Simulation summary

a-In-Zn-O (cation ratio In:Zn = 1:5), Zn atom (bonded to 4 O at 1.92 to 2.07 Å), defect-free, melt-quenched sample 2 by LAK on r2SCAN geometries (remark: such values missed their lab check; a learned potential made the glass) -> C_Q (e²qQ/h) of ⁶⁷Zn 30.4 MHz
In-Ga-Zn oxide (amorphous, 1:3:2 metal atomic ratio), Zn atom (bonded to 5 O; 3.56 Å from the defect) at an O vacancy (charge +2; the missing O was bonded to 1 In, 1 Ga and 2 Zn; nearest metals In at 2.4 Å, Zn at 2.5 Å, Zn at 2.8 Å, Ga at 3.0 Å and Ga at 3.3 Å) by DFT-r2SCAN (remark: such values missed their lab check; a learned potential made the glass) -> C_Q (e²qQ/h) of ⁶⁷Zn 16.8 MHz, asymmetry parameter of the nuclear quadrupole interaction 0.29